Computed values

Rh$_{2}$CsSi$_{2}$ in I4/mmm, tetragonal
functional: r2SCAN+rVV10
width of the hyperbolic range of photon energy: 0.00 eV
chroma C*: 5
lightness L*: 69
redness a*: -3
yellowness b*: 3
least plasma energy over polarisations: 1.85 eV